At the r²SCAN level, the (110) facet of Ga2Al7 (Immm) shows a vacuum work function of 4.35 eV.
According to r2SCAN+rVV10, Cu9Sn8Bi3 (R-3m) has a net spin moment of 0.00 Bohr magnetons per atom.